Calculated properties

Task: estimate the r²SCAN result for Y2Rh3Ga [R-3m].
Answer: bulk modulus 141 GPa

Task: estimate the r2SCAN linear response result for Th2Co9Ni8 [R-3m] (transition: Curie).
Answer: Weiss temperature from linear-response exchange parameters 2113 K, magnon band width W_mag (linear-response method) 859 meV and D_sw (linear response) 717 meV Å²

Task: estimate the r²SCAN result for LiCuSi [P63/mmc].
Answer: volume per atom 12.8 Å³ per atom

Q: What does PBE0 give for CsCl-type CsAu [Pm-3m]?
A: The net spin moment is 0.00 Bohr magnetons per atom.

Q: What does HSE give for SrSi6N8 [Imm2]?
A: The computed minimum direct band gap is 4.87 eV.

Task: estimate the DD-r2SCANH with spin-orbit coupling result for Sr2NiH4 [P213].
Answer: computed band gap E_g 2.34 eV

Q: What does r²SCAN give for TaNiBe [Cmcm]?
A: The net spin moment is 0.25 Bohr magnetons per atom.

Q: What does r2SCAN+D4 give for SiI2 [P-1]?
A: The lattice energy is 117.4 kJ/mol.

Q: What does r2SCAN+rVV10 give for CsK2P [P63mc]?
A: The theoretical density is 2.67 g cm⁻³, the energy above the lowest-energy combination of other phases is 21 meV/atom and the crystal binding energy relative to isolated atoms is 1.88 eV/atom.

Task: estimate the HSE result for BaO2 [P63/mmc].
Answer: computed minimum direct band gap 4.60 eV

Task: estimate the r2SCAN+U result for Cs3NiO2(O2)2 [P-1].
Answer: theoretical density 4.00 g cm⁻³ and energy above the lowest-energy combination of other phases 9 meV/atom

Q: What does r²SCAN give for CrRhPt2 [P4/mmm] (remark: the magnetic order is undecided)?
A: The net spin moment is 0.59 Bohr magnetons per atom.